Simulation summary

We ran PET-OMat-S (machine-learned potential) on PdNiIn2 (space group Fm-3m) (remark: without LO-TO splitting) and found that its ω_max(Γ) is 146 cm-1.
When rubidium chloride (RbCl2) (space group I4/mmm) is calculated with PBEsol+D3(BJ), the computed band-gap energy is 2.12 eV.
We ran SCAN+rVV10 on the Ta-Ru compound TaRu3 (space group I4/mmm) (keeping the WRu3 lattice) and found that its D(E) averaged from about 0.2 eV below to about 0.2 eV above EF is 0.915 states/eV per atom and its average electron speed at the Fermi level is 4.960 10⁵ m/s.
When Ca2CrSbO6 (space group C2/m) is calculated with PET-OMat-S (machine-learned potential) (remark: without LO-TO splitting), the ω_max(Γ) is 723 cm-1.